Computed values

crystal	symmetry	theory	computed least direct gap [eV]
Li4TiGeO6	C2/c	DFT-HSE06	4.96
lithium hafnium oxide (Li2HfO3)	C2/m	r2SCAN+rVV10	5.19